Simulation summary

GaCoCr₂ in No. 225, under 6 GPa pressure
functional: r2SCAN
magnetic moment: 1.72 Bohr magnetons per atom

CoMgO₃ in No. 148
functional: HSE06
magnetic moment: 0.20 Bohr magnetons per atom